formula & system & theory & remark & result \\
\hline
N_Ni defect 5.0 Å beneath the Ni/Si-terminated (010) surface of NiSi & b < a < c setting, N relaxes off-site & BEEF-vdW on rescaled rev-vdW-DF2 geometries & the same calculation in rev-vdW-DF2 missed its lab check on pure metals & ΔE for host + NH₃(g) → host with N replacing one Ni + 3/2 H₂(g) + Ni(s, ferromagnetic) 3.00 eV \\
CoSi₂(111) slab with one Ge atom substituted at the Co site 3.8 Å below its Si-terminated surface & - & RPBE on rescaled rev-vdW-DF2 geometries & the same calculation in rev-vdW-DF2 missed its lab check on pure metals; the thin clean slab is slightly more stable with its upper planes slid & substitution energy ΔE_sub (Ge source: solid Ge, Co sink: bulk ferromagnetic Co) 2.32 eV \\
In in place of one Rh atom in the top plane of the Rh(110) surface & - & RPBE on rescaled rev-vdW-DF2 geometries & the same calculation in rev-vdW-DF2 missed its lab check on pure metals & formation energy of substitutional In at the Rh site relative to InH₃(g) − 3/2 H₂(g) and Rh(s) -3.43 eV; ΔE_seg (this site minus the equivalent site at 5.2 Å depth) -1.54 eV \\
substitutional Zn at a site 3.0 Å below the Ru(101̄0) surface & - & rev-vdW-DF2 & this method missed its lab check on pure metals & E_f(Zn_Ru) with respect to solid Zn and Ru 0.62 eV; ΔE_seg (this site minus the equivalent site at 4.6 Å depth) 0.11 eV \\
one zirconium atom incorporated on the molybdenum sublattice of tetragonal MoSi₂ at 5.0 Å below the silicon-terminated (112) face & - & RPBE on rescaled rev-vdW-DF2 geometries & the same calculation in rev-vdW-DF2 missed its lab check on pure metals & E_f(Zr_Mo) with respect to solid Zr and Mo 1.18 eV \\
one Cl solute atom at a top-plane substitutional site of the Ir(211) stepped surface & Cl moves off-site on relaxation & BEEF-vdW on rescaled rev-vdW-DF2 geometries & the same calculation in rev-vdW-DF2 missed its lab check on pure metals & substitution energy of Cl for Ir (Cl referenced to gas-phase HCl minus ½ H₂, Ir to solid Ir) -0.80 eV; ΔE_seg (this site minus the equivalent site at 4.6 Å depth) -5.84 eV \\
Ga in place of one Mo atom 2.5 Å below the Mo(111) surface & - & r²SCAN+rVV10 on rescaled rev-vdW-DF2 geometries & the same calculation in rev-vdW-DF2 missed its lab check on pure metals & formation energy of substitutional Ga at the Mo site relative to GaH₃(g) − 3/2 H₂(g) and Mo(s) -1.23 eV; ΔE_seg (this site minus the equivalent site at 5.2 Å depth) 0.03 eV \\
P in place of one Si atom 4.4 Å below the Si-terminated C54-TiSi2(111) surface & axes a < b < c & BEEF-vdW on rescaled rev-vdW-DF2 geometries & the same calculation in rev-vdW-DF2 missed its lab check on pure metals; the clean surface is partly reconstructed & formation energy of substitutional P at the Si site relative to PH₃(g) − 3/2 H₂(g) and Si(s) -0.43 eV \\
one Ni-for-Si substitution 4.2 Å deep in TaSi₂(101̄2) with Si termination & - & RPBE on rescaled rev-vdW-DF2 geometries & the same calculation in rev-vdW-DF2 missed its lab check on pure metals & E_f(Ni_Si) referenced to solid Si and FM bulk Ni 0.96 eV \\
substitutional H at a site 2.1 Å below the Cu(111) surface & H sits at the side of the vacancy, whose formation is included & BEEF-vdW on rescaled rev-vdW-DF2 geometries & the same calculation in rev-vdW-DF2 missed its lab check on pure metals; metastable, as the impurity lies lower away from the site & substitution energy (H taken from gaseous ½ H2, Cu returned to solid Cu) 1.28 eV; ΔE_seg (this site minus the equivalent site at 4.1 Å depth) -0.09 eV \\
substitutional Zn at a site 2.3 Å below the Pd(111) surface & - & rev-vdW-DF2 & this method missed its lab check on pure metals & E_f(Zn_Pd) with respect to solid Zn and Pd -1.57 eV; ΔE_seg (this site minus the equivalent site at 4.5 Å depth) -0.10 eV \\
single S-for-Ni substitution (site depth 0.7 Å) in Ni-terminated δ-Ni₂Si(100) & b < a < c setting, S relaxes off-site & RPBE on rescaled rev-vdW-DF2 geometries & the same calculation in rev-vdW-DF2 missed its lab check on pure metals; the clean slab may be magnetic; run without spin, though it may be magnetic; metastable, as the impurity lies lower away from the site & reaction energy for replacing one Ni with S, consuming H₂S(g) and forming H₂(g) and ferromagnetic Ni(s) 0.38 eV \\
Al/Ru-terminated RuAl(110) with one Ru atom 4.2 Å below the surface replaced by Pt & - & RPBE on rescaled rev-vdW-DF2 geometries & the same calculation in rev-vdW-DF2 missed its lab check on pure metals & E_f(Pt_Ru) with respect to solid Pt and Ru -1.28 eV \\